crystal; symmetry; system; functional; remark; result
amorphous SiO2 with 4.1 OH/nm²; -; band of the symmetric Si-O stretch of OH bonded to Si (one mode per cell) at the reacting site after the step O-H* + SiMe3Cl → O-SiMe3* + HCl, in-plane cell area of 1.5 nm²; r²SCAN+rVV10; "such values missed their lab check in r2SCAN+rVV10; one small patch, and a learned potential made the glass; the product may have lower forms"; harmonic normal-mode frequency 905 1/cm
amorphous oxide with a metal composition of In:Ga:Zn = 10:1:1; -; "Ga atom (bonded to 4 O; 3.60 Å from the defect) at interstitial H (charge -1; as H on metal; nearest metals In at 1.9 Å, In at 2.0 Å, Zn at 2.5 Å, In at 3.0 Å and In at 3.6 Å)"; r2SCAN meta-GGA; "not checked against measurements; a learned potential made the glass; usually not the lowest form at this charge; without the cell's charged background, about 0.2 eV higher per unit of positive charge; with the core hole its sign may differ"; "initial-state ΔBE(Ga 1s) vs. the Ga mean in the defect-free film -0.19 eV; Ga 1s binding energy shift without final-state effects, relative to the same atom in the absence of the defect -0.20 eV"
a Si dangling bond (backed by three O) near the interface of SiO2 on Si(001) (model 2); -; 2.6 Å into the amorphous SiO2 from interface 1, total charge 0, reaction: Si-H + H2S → Si-SH + H2; r²SCAN + harmonic transition-state theory; "one path at one site in one model; only H's modes are counted; no tunnelling; not checked against measurements"; "KIE (kH/kD) of the forward reaction at 125 °C 2.7; KIE (kH/kD) of the forward reaction at 400 °C 2.0; kH/kD for the reverse reaction at 125 °C 1.8; kH/kD for the reverse reaction at 400 °C 1.9"
wurtzite GaN; P63mc; In on Ga's site next to Mg on Ga's site, charge 0, spin 1/2, about C1 symmetry, nucleus: Ga with 4 N at 1.91 to 1.96 Å, 1.91 Å from the atom with the most spin, the 3rd highest in isotropic coupling's size of 3 such; HSE06 hybrid DFT; "may not be the lowest state of this charge; the cell is far too small for this state; sensitive to the k-mesh; the isotropic part lacks core polarization"; "smallest-magnitude principal value of the ⁶⁹Ga hyperfine tensor -37.3 MHz; ⁶⁹Ga A-tensor eigenvalue of intermediate magnitude -37.7 MHz; ⁶⁹Ga principal hyperfine coupling constant (largest in magnitude) -38.7 MHz"
clean β-Si3N4(0001) surface; -; "band of the rock of CH3 bonded to C (mixed with the rock of CH2 bonded to C and N; the 3rd highest in wavenumber of 3 such; one mode per cell) at the reacting site after the step Hf(NEtMe)4 → Hf(NEtMe)3* + NEtMe*, in-plane cell area of 1.5 nm²"; rev-vdW-DF2; "not checked against measurements; the product may have lower forms"; IR intensity per cell with the field normal to the surface 0.0 km/mol
m-hafnium oxide; -; oxygen vacancy adjacent to substitutional lutetium on the hafnium site (V(O)–Lu(Hf)), O site, CN = 3 (Hf), d_avg = 2.08 Å, M = 1 μB (q = 0), 0 μB (q = -1); HSE06 hybrid DFT; "the host also self-traps holes; such energies were too low in their lab check"; "classical (Franck-Condon) emission energy for radiative hole capture at charge -1 3.55 eV; vertical absorption energy for exciting a valence band electron to the defect at charge 0 5.46 eV"
ZnTe (F-43m) at a substitutional Cl doping level of 2.8×10²⁰ cm⁻³ (Te-site dopant fraction x = 1.56%); -; periodically arranged neutral impurities, cell dimensions from r2SCAN+rVV10 for the undoped crystal, no spin-orbit interaction; TASK on r²SCAN geometries; "the same calculation in HSE06 missed its lab check; the sampled k-points may miss some valleys"; "electron optical effective mass 0.255 m0; unscreened plasma frequency 1.23 eV"
Ru(0001), with a quarter layer of O in hcp hollows (2×2); -; "C atom (bonded to 2 H, C and Zn; C-C 1.52 Å, C-Zn 1.95 Å) of intact adsorbed ZnEt2, coverage 0.57 per nm²"; RPBE ΔSCF on r²SCAN+rVV10 geometries; "not checked against measurements; at best metastable, as a reacted form is lower"; core-level C 1s binding-energy shift (relative to C bonded to 2 H, C and Zn in gaseous ZnEt2, after adding the adsorbate-free surface's work function) -1.13 eV